monoclinic ZrO2 (P2_1/c), Cl-on-O substitution (ClO), q = 0, S = 1/2, 3-fold coordinated O site with a mean Zr–O distance of 2.09 Å, approximate C1 symmetry
functional: PBEsol on HSE06 geometries
integrated spin density summed over all Cl sites: 0.01 electrons
integrated spin density summed over all O sites: 0.30 electrons
integrated spin density summed over all Zr sites: 0.69 electrons